Simulation summary

PET-MAD-S 1.6 (machine-learned potential) run on InN2Tl in P3m1, No. 156, (10-10) plane strained biaxially by -1% finished: energy relative to the unstrained cell = 1.801 meV/atom, mean in-plane stress, positive in tension = -1.795 GPa
optB86b-vdW run on zirconium nitride in P63/mmc, No. 194, input structure in space group P63/mmc (remark: doubtful) finished: mean Fermi velocity = 4.588 10⁵ m/s
LDA run on CuGeIn2O6 in P-6m2, No. 187 finished: energy of formation = -1.59 eV/atom
r²SCAN run on PtSiTi in Pnma, No. 62, (100) plane strained biaxially by +2.4% finished: volume = 15.2 Å³/atom
optB86b-vdW run on GeNiPdSi in Pmm2, No. 25 finished: density of states within about 0.2 eV of the Fermi level = 0.306 states/eV per atom, mean Fermi velocity = 6.206 10⁵ m/s
LDA run on ordered NbAs0.25P0.75 in C2, No. 5, (001) plane strained biaxially by -1% finished: computed band gap = 0.00 eV
PBEsol run on ordered Hf0.5Zr0.5O2 in Pmmn, No. 59, pressurized to 1.5 GPa finished: lattice constant a = 3.562 Å, lattice constant b = 3.562 Å, lattice constant c = 10.27 Å, density = 8.505 g/cm³, mean distance to the nearest neighbour = 2.067 Å, shortest distance from Hf to its first shell of neighbours = 2.061 Å
SevenNet-l3i5 (machine-learned potential) run on CGeO8SiSn in Imm2, No. 44 finished: energy of formation = -1.53 eV/atom